ceria (CeO2) in Fm-3m, no. 225, neutral Ce interstitial, 24-atom cell by DFT (r2SCAN) -> total spin moment per cell 4 μB, largest on-site spin moment 0.799 μB
ordered Hf0.5Zr0.5O2 in P4/nbm, no. 125 by DFT (PBEsol) -> formation enthalpy -3.50 eV atom⁻¹
ordered Sn0.25Si0.75 in Pmmn, no. 59, (100) face, 12.1 Å film, hydrogen-capped by DFT (r2SCAN) -> conduction band minimum below the vacuum level 3.51 eV
Ta4Nb3 in R-3m, no. 166, (0001) face, 13.2 Å film by DFT (PBEsol) -> work function φ 3.99 eV
Co2AgAl3 in P4/mmm, no. 123, (110) face, 10.0 Å film by DFT-LDA -> mean density of states in a window of roughly ±0.2 eV centred on EF 0.539 states/eV per atom
LiZrNiIn in F-43m, no. 216, neutral In vacancy, 32-atom cell by DFT (r2SCAN) -> avg. 1NN radial relaxation around the defect (+ outward, − inward) -0.089 Å, maximum displacement of a host atom from its unrelaxed position 0.210 Å
ZrTa3C4 in R-3m, no. 166 by DFT (r2SCAN) -> lattice parameter along the a axis 3.196 Å, lattice constant c 31.39 Å
MgAl2 in Fddd, no. 70, Ge substituting for Al (next to 8 Al and 4 Mg), 1 in 16 by DFT (r2SCAN) -> mean density of states in a window of roughly ±0.4 eV centred on EF 0.393 states/eV per atom
Sc3NiAl3Si2, (10-10)-oriented film, about 11 Å thick (on the ordered crystal's own axes) by DFT (PBEsol) -> lattice parameter along the a axis 3.925 Å, unit cell dimension b 6.539 Å, avg. NN distance rNN 2.564 Å, thickness excluding van der Waals radii 10.08 Å
VIr3 in P63/mmc, no. 194 by AM05 -> formation enthalpy -0.51 eV atom⁻¹
Hf2Pt9Pd in P4/mmm, no. 123, neutral C interstitial defect, 24-atom cell by DFT-LDA (remark: doubtful) -> mean density of states in a window of roughly ±0.4 eV centred on EF 0.554 states/eV per atom
Ru3CoNi2 in Cm, no. 8 by MACE-MPA-0 (machine-learned potential) (remark: without LO-TO splitting) -> maximum zone-center phonon frequency (no LO-TO splitting) 208 1/cm